First-principles data

Formula; Symmetry; Case; Theory; Remark; Result
TiSi2; Fddd; randomly placed Ge atoms on Si sites, 11.9 per 100 lattice sites, or 18% of the Si sites; DFT-PBEsol; -; electronic density of states at the Fermi energy, N(E_F) 0.39 states/(eV atom)
tantalum trialuminide; No. 139; randomly distributed substitutional Al on Ta sites, D022 structure, 6.2 per 100 lattice sites, or 25% of the Ta sites; LDA on PBEsol geometries; -; electronic density of states at the Fermi energy, N(E_F) 0.30 states/(eV atom)
tungsten carbide; No. 187; isolated [10-10] wire in vacuum, 0.97 nm in diameter,, 36 atoms per repeat, as W18C18; PBEsol + non-self-consistent spin-orbit coupling on rescaled r²SCAN geometries; a slightly lower magnetic state may exist; electronic density of states at the Fermi energy, N(E_F) 0.523 states/(eV atom)
ruthenium aluminide; No. 221; site-exchange disorder, long-range order parameter 0.00, where 1 is ordered and 0 random; r²SCAN on PBEsol geometries; "run without spin, though such a defect may be magnetic; a cell changed shape, which a film might not allow"; "electronic density of states at the Fermi energy, N(E_F) 0.62 states/(eV atom); excess energy per atom over the defect-free crystal 0.360 eV per atom"
cobalt disilicide; No. 225; suspended (100)-oriented film, 1.24 nm in thickness,, 9 atomic layers, both faces Si-terminated, with 7.1 F atoms/nm² adsorbed in an ordered layer on the top face; PBEsol on rescaled r²SCAN geometries; -; N(E_F) per atom of the conductor 0.413 states/(eV atom)
NiSi2; Fm-3m; free-standing 1.02 nm diameter [110] nanowire, 24 atoms per repeat, as Ni8Si16; DFT (r2SCAN); -; electronic density of states at the Fermi energy, N(E_F) 0.286 states/(eV atom)
tantalum; No. 229; suspended (110)-oriented film, 0.23 nm in thickness,, 1 atomic layer; DFT (r2SCAN); -; electronic density of states at the Fermi energy, N(E_F) 1.66 states/(eV atom)
Al8 Mo3; No. 12; randomly distributed substitutional Mo on Al sites, 6.1 per 100 lattice sites, or 8% of the Al sites; LDA on PBEsol geometries; -; electronic density of states at the Fermi energy, N(E_F) 0.34 states/(eV atom)
NiAl; Pm-3m; free-standing 0.85 nm diameter [111] nanowire, 24 atoms per repeat, as Al12Ni12; RPBE on rescaled r²SCAN geometries; -; electronic density of states at the Fermi energy, N(E_F) 0.547 states/(eV atom)
Al1 Pt1; No. 198; site-exchange disorder, long-range order parameter 0.75, where 1 is ordered and 0 random; DFT-PBEsol; -; "electronic density of states at the Fermi energy, N(E_F) 0.29 states/(eV atom); excess energy per atom over the defect-free crystal 0.201 eV per atom"
W; Im-3m; randomly placed interstitial B atoms, 12.0 per 100 lattice sites; LDA on PBEsol geometries; -; electronic density of states at the Fermi energy, N(E_F) 0.52 states/(eV atom)
silver; No. 225; suspended (110)-oriented film, 0.73 nm in thickness,, 5 atomic layers; PBEsol on rescaled r²SCAN geometries; -; electronic density of states at the Fermi energy, N(E_F) 0.275 states/(eV atom)